First-principles data

Formula	Space group	Case	Theory	Remark	Result
CH3CHCH adsorbed on Al/Ir-terminated IrAl(110)	-	-	r²SCAN+rVV10//rev-vdW-DF2	the same calculation in rev-vdW-DF2 missed its lab check	formation energy (against CH4(g) and H2(g)) 2.28 eV
BHOH on the (110) surface of tungsten	-	-	RPBE//rev-vdW-DF2	the same calculation in rev-vdW-DF2 missed its lab check	formation energy (against BH3(g), H2O(g) and H2(g)) -2.62 eV
adsorbed HfNBr on Hf/N-terminated HfN(100)	-	-	r²SCAN+rVV10//rev-vdW-DF2	the same calculation in rev-vdW-DF2 missed its lab check	formation energy (against Hf(s), HBr(g), NH3(g) and H2(g)) -2.96 eV
adsorbed CH3C(CH)NCHCHN on Al/Ni-terminated NiAl(110)	-	-	rev-vdW-DF2	this method missed its lab check	formation energy (against CH4(g), NH3(g) and H2(g)) 5.61 eV
interstitial O in amorphous Ga-Zn oxide (Ga:Zn = 5:1)	-	at a site where it rests at charge 0 as a peroxide ion, with O bonded to Ga at 1.87 Å, and O bonded to Ga at 1.87 Å, Ga at 2.11 Å, Fermi level at the conduction band minimum, against ½O2	DD-PBE0	a learned potential made the glass; not checked against measurements, and a related check on crystals missed; one site in one model	formation energy (charge 0) 1.31 eV
a-InGaZnO (In:Ga:Zn = 4:2:3) with one O atom replaced by Cl	-	for EF at the conduction band minimum and ½Cl2 and ½O2 reservoirs, at the oxygen site formerly bound to indium at 2.05, 2.10 and 2.11 Å	HSE06	a learned potential made the glass; not checked against measurements; one site in one model	formation energy (charge +1) 1.75 eV
MoO(NH) adsorbed on Mo/N-terminated β-Mo2N(001)	-	-	rev-vdW-DF2	this method missed its lab check	formation energy (against Mo(s), NH3(g), H2O(g) and H2(g)) -1.41 eV
water molecule taken up intact or as two OH groups by a loosely packed amorphous InGaZnO4 network of density 5.53 g/cm³	-	at a site beside a void where it rests at charge 0 as two hydroxyls, with O bonded to Zn at 1.96 Å, In at 2.22 Å, and O bonded to In at 2.23 Å, In at 2.23 Å, In at 2.57 Å, Fermi level at the conduction band minimum, against water vapour	HSE06 (relaxed in HSE06)	a learned potential made the glass; not checked against measurements, and a related check on crystals missed; without dispersion; one site in one model; includes a lasting rearrangement of the glass	formation energy (charge 0) -1.17 eV
Ta(CO) adsorbed on Al-terminated Al3Ta(110)	-	-	r²SCAN+rVV10//rev-vdW-DF2	the same calculation in rev-vdW-DF2 missed its lab check	formation energy (against Ta(s), CH4(g), H2O(g) and H2(g)) 3.10 eV
atomic Mo adsorbed on Si-terminated tetragonal MoSi2(112) precovered with 14.5 O per nm²	-	1.24 nm² cell	rev-vdW-DF2	this method missed its lab check on clean surfaces; the surface itself rearranges; the layer rearranges into a higher form than its reference, and a lower one may exist; the layer has a lower arrangement that the search missed; may include a further rebuilding of the surface	formation energy (against Mo(s)) 0.60 eV; change in adsorption energy from the clean surface (positive if weaker) -0.10 eV
CCN on the silicon-terminated PtSi(011) surface, Miller index referred to axes b < a < c	-	-	rev-vdW-DF2	this method missed its lab check	formation energy (against CH4(g), NH3(g) and H2(g)) 4.69 eV
H_i close to the Si(110)–SiO2 boundary	-	7.7 Å into the Si from interface 1, bonded to 2 Si at charge +1, bonded to 1 Si at charge -1, Fermi level at the VBM of Si, against H2 molecules	HSE06	one site in one model; not checked against measurements	formation energy (charge +1) 0.87 eV; formation energy (charge 0) 1.84 eV; formation energy (charge -1) 2.45 eV
adsorbed CH3C(N)N on Al/Co-terminated CoAl(110)	-	-	optB88-vdW//rev-vdW-DF2	the same calculation in rev-vdW-DF2 missed its lab check	formation energy (against CH4(g), NH3(g) and H2(g)) 1.62 eV
CH3CH2CH2CH adsorbed on Co/Si-terminated CoSi(100)	-	-	optB88-vdW//rev-vdW-DF2	the same calculation in rev-vdW-DF2 missed its lab check	formation energy (against CH4(g) and H2(g)) 2.37 eV
CH2NCH on the silicon-terminated IrSi(011) surface, Miller index referred to axes b < a < c	-	-	rev-vdW-DF2	this method missed its lab check	formation energy (against CH4(g), NH3(g) and H2(g)) 2.55 eV
Re (rhenium)	P63/mmc, hexagonal	v_Re⁰	PBEsol on r²SCAN geometries	not checked against measurements	formation energy 3.49 eV